Calculated properties

crystal  case  functional  remark  result
m-hafnium dioxide  nearest-neighbor Nb_Hf–Vac_O pair, O site surrounded by 4 Hf atoms averaging 2.20 Å away, m_tot(q = 0) = 1 μB, m_tot(q = -1) = 2 μB  DD-r²SCAN  the host also self-traps holes; such values missed their lab check  0 K emission peak width (FWHM) for capture of a VBM hole by the -1 charge state 0.51 eV
gas-phase reaction InMe2(NEt2) → InMe2(NHEt) + C2H4  -  transition-state theory on ωB97M-V//PBE0-D3(BJ)  not checked against measurements  log10 of the HPL rate constant k∞ in s⁻¹ at 200 °C -15.6; log10 of the HPL rate constant k∞ in s⁻¹ at 300 °C -10.5; log10 of the HPL rate constant k∞ in s⁻¹ at 400 °C -6.9